Calculated properties

[PBE] MoNb3Si8 in P2/m, No. 10: crystal density = 5.712 g/cc, ⟨d_NN⟩ = 2.665 Å, a = 4.688 Å, unit cell dimension b = 4.623 Å, c lattice constant = 8.042 Å, lattice parameter β (conventional cell) = 90.87 degrees
[PBE] ZnCaO2 in P3m1, No. 156: crystal density = 3.771 g/cc, ⟨d_NN⟩ = 2.057 Å, a = 3.563 Å, c lattice constant = 5.505 Å, mean bond length between the Ca site and its 4 nearest neighbours = 2.209 Å
[PBE] InFeO3 in R-3: crystal density = 6.184 g/cc, ⟨d_NN⟩ = 2.001 Å, a = 5.340 Å, c lattice constant = 14.27 Å, mean bond length between the In site and its 6 nearest neighbours = 2.212 Å
[PBE] HfZr2SnO8 in Pmm2: crystal density = 7.221 g/cc, ⟨d_NN⟩ = 2.063 Å, a = 3.608 Å, unit cell dimension b = 3.616 Å, c lattice constant = 10.71 Å, mean bond length between the Sn site and its 4 nearest neighbours = 2.070 Å